* loss of one H atom from adsorbed SiH4 to the Mo(321) surface, leaving SiH3* and H*, at a fluorine precoverage of 10.8 atoms per nm², surface cell area 1.11 nm²: r2SCAN+rVV10//rev-vdW-DF2 (remark: not checked against measurements; the layer rearranges into a higher form than its reference, and a lower one may exist; an adsorbed state may be short-lived; it may split as it lands) ΔrE for separately adsorbed species -0.33 eV
* amorphous InGaZnO4 with 6.9 OH per nm², band of the bend of NH bonded to C and Si (mixed with the antisymmetric deformation of CH3 bonded to C; the higher in wavenumber of 2 such; one mode per cell) at the reacting site before the step O-H* + O-SiH2(NHtBu)* → (O)2SiH2* + tBuNH2 (earlier: SiH2(NHtBu)2 binds at O-H and loses NHtBu as tBuNH2), 1.2 nm² cell: rev-vdW-DF2 (remark: such values missed their lab check in r2SCAN+rVV10; one small patch, and a learned potential made the glass) vibrational frequency in the harmonic approximation 1396 1/cm